Computed values

TlFeIrO6 (space group P312) was studied in DFT-HSE06, where its maximum absolute site-projected moment within Fe spheres equals 3.99 Bohr magnetons, its maximum absolute site-projected moment within Ir spheres equals 1.14 Bohr magnetons and its maximum absolute site-projected moment within O spheres equals 0.25 Bohr magnetons.